First-principles data

We ran hybrid DFT (HSE06) on Sb_Cd in CdTe (remark: a further charge may be stable) and found that its lowest stable defect charge state is 0.00 e.

We ran r2SCAN with HSE06 band edges on La_Sn in inverse spinel SnZn₂O₄ in P4₁22, No. 91 (remark: this method missed its lab check) and found that its lowest stable defect charge state is -1 e.

When Mn_Si in zircon-type HfSiO₄ is calculated with r2SCAN with HSE06 band edges (remark: this method missed its lab check), the lowest stable defect charge state is -2 e.

When interstitial Cl in ferroelectric LiNbO3 in R3c is calculated with hybrid DFT (HSE06) (remark: a lower state may be missing; a further charge may be stable; this method missed its lab check), the lowest stable defect charge state is -1 e.